First-principles data

[PBEsol+DMFT] RuIrCo [P3m1]: largest paramagnetic-state d-shell local moment at long times = 0.640 μ_B, largest instantaneous d-shell magnetic moment = 1.603 μ_B, quasiparticle mass renormalization = 1.710
[PBEsol+DMFT] CaFeIrGe₂ [F222, #22], ordered, space group I-4m2: largest paramagnetic-state d-shell local moment at long times = 1.366 μ_B, largest instantaneous d-shell magnetic moment = 2.108 μ_B, quasiparticle mass renormalization = 2.363
[PBEsol+DMFT] Sc₃FeO₆ [R-3, #148] (remark: not the ground state): largest paramagnetic-state d-shell local moment at long times = 4.705 μ_B, largest instantaneous d-shell magnetic moment = 4.732 μ_B
[PBEsol+DMFT] FeNiSe [P-3m1, #164]: largest paramagnetic-state d-shell local moment at long times = 2.446 μ_B, largest instantaneous d-shell magnetic moment = 2.688 μ_B
[PBEsol+DMFT] SrMnZnAs [P4/nmm, #129], in the unit cell of SrMnZnP: largest paramagnetic-state d-shell local moment at long times = 2.126 μ_B, largest instantaneous d-shell magnetic moment = 2.727 μ_B
[PBEsol+DMFT] Mn₄Co₈SnPb₃ [Pm-3m, #221]: largest paramagnetic-state d-shell local moment at long times = 3.631 μ_B, largest instantaneous d-shell magnetic moment = 3.763 μ_B
[PBEsol+DMFT] Co₂PtNi [P4/mmm, #123], (001) in-plane biaxial strain of -2.4%: largest paramagnetic-state d-shell local moment at long times = 1.132 μ_B, largest instantaneous d-shell magnetic moment = 1.723 μ_B, quasiparticle mass renormalization = 2.780
[PBEsol+DMFT] HfFePb [Pnma, #62]: largest paramagnetic-state d-shell local moment at long times = 0.500 μ_B, largest instantaneous d-shell magnetic moment = 1.825 μ_B, quasiparticle mass renormalization = 1.486